First-principles data

Al₈C₃Si₂Ge (Cm) by DFT (PBEsol) -> DOS near EF (about ±0.4 eV) 0.197 states/eV per atom
Ca₃Ga₈ (Immm), Zn(Ga) (site 2 of 4), dopant: Zn, 12.5% by r2SCAN+SOC -> DOS near EF (about ±0.4 eV) 0.314 states/eV per atom
RuB₂ (Pmmn) by DFT (PBEsol) -> DOS near EF (about ±0.4 eV) 0.239 states/eV per atom
NaScBi₂Sb₂ (Amm2) by DFT (PBE) -> DOS near EF (about ±0.4 eV) 0.435 states/eV per atom
NbW4 (R-3m) by DFT (PBE) -> DOS near EF (about ±0.4 eV) 0.416 states/eV per atom
Si₂GeSn (R3m), Mg(Sn), 1 of 7 replaced by DFT (PBE) -> DOS near EF (about ±0.4 eV) 0.159 states/eV per atom
ThWB₄ (Cmmm), Mn(W), 1 of 4 replaced by r2SCAN meta-GGA -> DOS near EF (about ±0.4 eV) 0.261 states/eV per atom, electron spin polarization in an energy window around EF 23.97 %, net spin magnetization integrated over the cell 3.149 μB, largest atomic spin magnetic moment 3.146 μB
NbP (P6̄m2), Pᵢ⁰, supercell of 36 atoms by DFT (PBEsol) -> DOS near EF (about ±0.4 eV) 0.311 states/eV per atom